Simulation summary

1. the reaction CH3C(CH3)OH* → CH3C(CH2)OH* + H* on Ru(0001): harmonic transition-state theory on optB88-vdW//rev-vdW-DF2 (remark: the same calculation in rev-vdW-DF2 missed its lab check on barriers) log10 of the forward rate constant in s⁻¹ (200 °C) 8.3, log10 of the forward rate constant in s⁻¹ (300 °C) 9.1, log10 of the forward rate constant in s⁻¹ (400 °C) 9.7, log10 of the backward rate constant in s⁻¹ (300 °C, per site at unit coverages) 4.9
2. reaction step from N(CH3)2* and H2O* to HN(CH3)2* and OH* on the Mo(111) facet: harmonic transition-state theory on optB88-vdW//rev-vdW-DF2 (remark: the same calculation in rev-vdW-DF2 missed its lab check on barriers) log10 of the forward rate constant in s⁻¹ (200 °C, per site at unit coverages) 9.6, log10 of the forward rate constant in s⁻¹ (300 °C, per site at unit coverages) 9.9, log10 of the forward rate constant in s⁻¹ (400 °C, per site at unit coverages) 10.2, log10 of the backward rate constant in s⁻¹ (300 °C, per site at unit coverages) 6.3